With PET-OMat-S (machine-learned potential), we obtain for Co1 La1 Y1 (Immm, no. 71) (ε_[100] = -0.8%, uniaxial) an average volume per atom of 26 Å^3/atom.

Calculations on Ta2 W3 Zr1 (P4/mmm, no. 123) with revTPSS yield an average volume per atom of 17 Å^3/atom.